DFT-PBEsol run on orthorhombic LaCuOS (lanthanum copper oxysulfide) (space group Cmme) finished: shear modulus (Hill average) = 27.84 GPa, Young's modulus (Hill average) = 75.04 GPa, Poisson's ratio (Hill average) = 0.348, longitudinal speed of sound in a polycrystal = 4.494 km/s, transverse speed of sound in a polycrystal = 2.170 km/s